According to WC, HfTiCu (space group I4mm, tetragonal) has a ΔEf of -0.1 eV per atom.

At the PET-MAD-S 1.6 (machine-learned potential) level, LiMgPtBi (space group F-43m, cubic) shows a ΔEf of -0.5 eV per atom.

At the optB86b-vdW level, Al5PAs2Sb2 (space group Imm2, orthorhombic) (remark: doubtful: it includes the strain energy of another functional's geometry) shows a ΔEf of -0.3 eV per atom.

According to BEEF-vdW, Mg2Cd3S2Se3 (space group R3m, rhombohedral) has a ΔEf of -0.9 eV per atom.

At the SevenNet-0 (machine-learned potential) level, MgCdO2 (space group R3m) shows a ΔEf of -1.8 eV per atom.

At the r²SCAN level, Hg4SSe2Te (space group R3m) shows a ΔEf of -0.2 eV per atom.

According to DFT-LDA, CsClF (space group I4/mmm, tetragonal) has a ΔEf of -2.1 eV per atom.

At the rSCAN level, Ba2ZnO3 (space group Cmc2_1, orthorhombic) (remark: doubtful: it includes the strain energy of another functional's geometry) shows a ΔEf of -2.4 eV per atom.

According to r²SCAN+rVV10, Y2Cl2I3Br (space group P1, triclinic) (remark: doubtful: it includes the strain energy of another functional's geometry) has a ΔEf of -2.2 eV per atom.

At the r²SCAN level, BaAu2SiSe2Te2 (space group C2, monoclinic) shows a ΔEf of -0.7 eV per atom.

At the GGA-PBEsol level, InCu2SiS4 (space group I-42m) shows a ΔEf of -0.4 eV per atom.

At the DFT-LDA level, CdZn2HgSeTe3 (space group Cm, monoclinic) (remark: doubtful: it includes the strain energy of another functional's geometry) shows a ΔEf of -0.3 eV per atom.